We ran harmonic transition-state theory on rev-vdW-DF2 on the elementary step Al(Me-amd)I2* → AlI$_2$* + Me-amd* on the Al-terminated NiAl(100) surface (Me-amd: N,N'-dimethylacetamidinate) (remark: this method missed its lab check on barriers; the surface itself rearranges; only an estimate, as no saddle converged; further bonds break past the saddle) and found that its log₁₀ of the surface reaction probability per collision from the gas phase at 300 °C is 0.0.
When the reaction 1/2 Br2(g) → Br(surface) on Br/InP(110) with 4.1 Br atoms nm⁻² adsorbed on the originally clean surface (1.47 nm² surface cell) is calculated with RPBE//r2SCAN+rVV10 (remark: r2SCAN+rVV10 missed its lab check on metals; a rebuilt layer, which a real surface needn't reach), the coverage-averaged reaction energy, 0 → this coverage is -1.30 eV and the average ΔE of reaction over the coverage range from 2.7 per nm² to the present coverage is -1.26 eV.
When the band of the Hf-O stretch of O bonded to Ga and Hf (mixed with the Ga-O stretch of O bonded to Ga and Hf; one mode per cell) at the reacting site after the step Ga-O-H* + HfCl4 → Ga-O-HfCl3* + HCl (earlier: GaMe3 binds at O-H and loses Me as CH4, then H2O replaces the grafted group's Me with OH, releasing CH4 (twice)) on α-cristobalite SiO2(101) with 4.9 single silanols per nm² (1.6 nm² cell) is calculated with r2SCAN+rVV10 (remark: not checked against measurements; the product may have lower forms), the infrared band strength per cell for out-of-plane polarisation is 76 km/mol.
When interstitial Au in 3C-silicon carbide is calculated with r²SCAN (remark: the spin is unsure; a lower state may be missing), the number of unpaired spins in charge state +1 is 0.0.
We ran HSE06 (partly with r2SCAN force constants) + T-matrix on Se on O's site in β-Ga2O3 in C2/m (threefold (two octahedral Ga neighbors) O site, neutral) (remark: not checked against measurements) and found that its lowest phonon resonance frequency (sharp or broad resonance) in the scattering phase shifts is 3.4 THz.
We ran harmonic transition-state theory on rev-vdW-DF2 on the elementary step CH$_3$C(CH$_2$)CH$_3$* → CH$_3$C(CH)CH$_3$* + H* on D0₂₃-type ZrAl$_3$(110) with Al termination (remark: this method missed its lab check on barriers) and found that its log10 of the forward rate constant in s⁻¹ at 200 °C is 0.6, its log10 of the forward rate constant in s⁻¹ at 300 °C is 2.8, its log10 of the forward rate constant in s⁻¹ at 400 °C is 4.4, its log10 of the reverse rate constant in s⁻¹ at 300 °C, per site at unit coverages is 1.4 and its log₁₀ of the surface reaction probability per collision from the gas phase at 300 °C is -7.2.
We ran r²SCAN on a (100) slab of beryllium selenide in F$\bar{4}$3m (18.1 Å thick slab, stepped cleavage, 5.17 × 5.17 Å surface cell, Be atom 1.46 Å below the topmost atom) (remark: may depend on the slab's thickness) and found that its Bader charge is 1.61 e and its minimum Be-Se distance is 2.248 Å.
We ran HSE06 on r2SCAN geometries on an O atom (bonded to 2 Ga and 1 Zn at 1.81 to 1.97 Å) in amorphous ternary oxide containing gallium and zinc in a mole ratio of 2 to 1 (quenched sample no. 7, free of defects) (remark: such values missed their lab check; a learned potential made the glass) and found that its ¹⁷O C_Q is 5.98 MHz.